First-principles data

We ran r²SCAN on LaY3O6 [R3] and found that its volume is 15.2 Å³ per atom.
When the (0001) surface plane of Sc3Mo8N16 [R-3m] is calculated with r²SCAN, the work function is 7.16 eV.
When Sc3Ti4WN8 [I4/mmm] is calculated with r²SCAN, the volume is 10.1 Å³ per atom.
When the (210) surface plane of IrGa [P213] is calculated with r²SCAN, the surface energy is 1.91 J/m².
We ran r²SCAN on FeCo4Ni5 [Cmmm] and found that its formation energy is -0.04 eV per atom.
When the (001) surface plane of Cu3MoAsSe3 [Pma2] is calculated with r²SCAN (remark: may be polar), the surface energy is 0.56 J/m².
We ran r²SCAN on the (010) surface plane of Li4Sr2LuAlSiN6 [Cm] and found that its surface energy is 1.04 J/m².
When NiPdP4 [P-1] is calculated with r2SCAN+rVV10, the shear modulus is 71 GPa and the Young's modulus is 179 GPa.